Relaxed structures from a DFT study of the reaction SiH3Cl* → SiH3* + Cl* on Ni/Si-terminated NiSi(111) precovered with 1.9 Me-amd per nm²

They can include metastable forms and reference structures, such as a clean host or a free molecule. Learned potentials proposed many of the starting structures, and made any amorphous part.

A slab (C12H27N6Ni56Si64), relaxed in rev-vdW-DF2 with the first 68 atoms held:
165
Lattice="12.7812 0 0 -2.3901 12.0786 0 0 0 25" pbc="T T F"
Si 12.391 1.375 6
Si 5.402 4.395 6
Si 11.195 7.415 6
Si 4.207 10.434 6
Ni 7.761 0.351 6.214
Ni 0.773 3.371 6.214
Ni 6.566 6.391 6.214
Ni -0.422 9.41 6.214
Si 2.795 2.331 6.349
Si 8.588 5.351 6.349
Si 1.6 8.37 6.349
Si 7.393 11.39 6.349
Si 8.068 2.721 6.425
Si 1.08 5.741 6.425
Si 6.873 8.76 6.425
Si -0.115 11.78 6.425
Ni 10.09 1.681 6.56
Ni 3.102 4.701 6.56
Ni 8.895 7.721 6.56
Ni 1.907 10.74 6.56
Si 5.46 0.657 6.774
Si 11.253 3.677 6.774
Si 4.265 6.697 6.774
Si 10.058 9.716 6.774
Ni 4.741 2.824 7.511
Ni 10.534 5.844 7.511
Ni 3.546 8.863 7.511
Ni 9.339 11.883 7.511
Ni 1.213 1.257 7.78
Ni 7.007 4.277 7.78
Ni 0.018 7.296 7.78
Ni 5.811 10.316 7.78
Si 7.483 0.404 8.517
Si 0.494 3.424 8.517
Si 6.288 6.443 8.517
Si -0.701 9.463 8.517
Ni 8.646 2.4 8.731
Ni 1.658 5.42 8.731
Ni 7.451 8.439 8.731
Ni 0.463 11.459 8.731
Si 10.668 1.36 8.866
Si 3.16 1.75 8.942
Si 3.68 4.379 8.866
Si 8.953 4.77 8.942
Si 9.473 7.399 8.866
Si 1.965 7.789 8.942
Si 2.485 10.419 8.866
Si 7.758 10.809 8.942
Ni 5.182 0.71 9.077
Ni 10.975 3.73 9.077
Ni 3.987 6.749 9.077
Ni 9.78 9.769 9.077
Si 6.345 2.706 9.291
Si -0.643 5.725 9.291
Si 5.15 8.745 9.291
Si -1.838 11.765 9.291
Ni -0.167 1.853 10.028
Ni 5.627 4.873 10.028
Ni -1.362 7.892 10.028
Ni 4.432 10.912 10.028
Ni 9.087 0.286 10.296
Ni 2.099 3.305 10.296
Ni 7.892 6.325 10.296
Ni 0.903 9.345 10.296
Si 8.368 2.453 11.033
Si 1.38 5.472 11.033
Si 7.173 8.492 11.033
Si 0.185 11.512 11.033
Ni 3.734 1.417 11.227
Ni 9.55 4.464 11.24
Ni 2.506 7.496 11.283
Ni 8.319 10.5 11.271
Si 5.772 0.384 11.408
Si 11.568 3.396 11.4
Si 4.507 6.402 11.404
Si 10.336 9.432 11.416
Si 2.835 9.866 11.439
Si 11.047 0.765 11.456
Si 4.014 3.799 11.51
Si 9.841 6.83 11.456
Ni 4.816 8.764 11.505
Ni 6.064 2.74 11.607
Ni -0.933 5.762 11.592
Ni -2.106 11.786 11.566
Si 7.269 4.705 11.694
Si 1.438 1.738 11.774
Si 0.218 7.775 11.779
Si 6.024 10.767 11.873
Ni 0.717 3.931 12.545
Ni 7.708 0.878 12.615
Ni 6.42 6.915 12.597
Ni -0.559 9.995 12.693
Ni 9.988 2.338 12.808
Ni 8.678 8.307 12.835
Ni 1.746 11.403 12.834
Ni 2.997 5.393 12.951
Si 3.396 1.383 13.618
Si 9.154 4.325 13.615
Si 8.122 10.454 13.639
Ni 11.634 0.432 13.695
Ni 4.495 3.457 13.734
Ni 10.21 6.408 13.7
Si 2.149 7.413 13.674
Si 5.409 8.622 13.713
Ni 3.304 9.486 13.656
Ni 6.845 4.443 13.82
Si 10.611 8.746 13.912
Ni 1.081 1.689 13.959
Si 6.344 2.244 14.029
Si 11.922 2.841 14.005
Si -0.592 5.34 13.962
Ni -0.197 7.616 13.96
Si 3.703 11.848 13.955
Si 5.007 5.751 14.062
Si -1.473 11.519 14.114
Si 9.415 0.691 14.229
Si 7.948 6.477 14.206
Si 1.071 9.636 14.223
Ni 5.791 10.833 14.187
Si 2.291 3.579 14.285
H 9.719 3.019 15.87
N 5.147 6.215 15.885
N 9.221 0.999 16.018
H 3.07 5.99 15.963
N 7.451 6.793 15.966
N 0.829 10.013 16.016
N -1.257 11.127 15.97
H 9.345 7.661 16.142
H 9.555 11.817 16.064
H 2.618 8.959 16.204
N 5.901 10.978 16.181
H 4.959 9.132 16.367
C 6.273 6.495 16.564
C -0.217 10.605 16.628
C 9.611 2.256 16.651
C 3.92 5.985 16.659
C 8.563 7.265 16.805
C 10.379 11.604 16.762
C 6.398 12.039 16.779
C 1.902 9.471 16.861
C 5.498 9.848 17.001
H 10.579 2.181 17.178
H 3.929 5.005 17.165
H 0.22 0.464 17.294
H 8.835 2.605 17.351
H 9.018 6.451 17.395
H 3.76 6.78 17.404
H 6.374 9.327 17.428
H 2.449 10.276 17.378
H 8.243 8.075 17.48
H 10.039 10.836 17.475
H 1.52 8.746 17.597
H 4.835 10.146 17.834
C 6.213 6.429 18.07
C -0.216 10.64 18.137
C 8.911 0.04 18.281
H 5.667 5.528 18.38
H 7.21 6.391 18.516
H 5.681 7.293 18.5
H -0.588 9.682 18.54
H 0.796 10.788 18.529
H -0.849 11.441 18.525
H 9.662 0.775 18.588
H 7.95 0.327 18.738
H 6.803 11.143 18.697
